Computed values

compound & case & theory & remark & IR band intensity per simulation cell (electric field along the surface normal) [km/mol] \\
\hline
amorphous Si3N4 with 4.3 F and 4.3 NH per nm² & band of the Si-F stretch of F bonded to Si (mixed with the Si-N stretch of NH bonded to two Si; motion of the slab's own bonds; the higher in wavenumber of 2 such; 2 modes per cell), in-plane cell area of 1.2 nm² & PBEsol & not checked against measurements; one small patch, and a learned potential made the glass & 120 \\